LiInHf<sub>2</sub>O<sub>6</sub> (R3), +2% uniaxial strain along [0001] by PBE0@PBE => calculated E<sub>gap</sub> 6.48 eV
InGa<sub>3</sub>P<sub>4</sub> (P-4m2) by PBEsol0 => calculated E<sub>gap</sub> 2.83 eV
MnCo<sub>4</sub>Ni<sub>3</sub> (P-4m2) by r2SCAN => calculated E<sub>gap</sub> 0.00 eV
LiFe<sub>6</sub>Ge<sub>4</sub> (R-3m), +1.5% biaxial strain in the (0001) plane by PBEsol => calculated E<sub>gap</sub> 0.00 eV
cubic BaTiO3 (Pm-3m) by HSEsol => calculated E<sub>gap</sub> 3.18 eV; vs experiment: band gap 3.41 eV (thermal gap from high-temperature equilibrium conductivity (above 600 C), conductivity minimum vs PO2)
AlB2N3 (Fmm2) by PBE0@PBE => calculated E<sub>gap</sub> 4.74 eV
PbFCl-type BaFI by PBEsol => calculated E<sub>gap</sub> 3.78 eV
Cu<sub>2</sub>GaInO<sub>4</sub> (P-3m1) by AM05 => calculated E<sub>gap</sub> 0.39 eV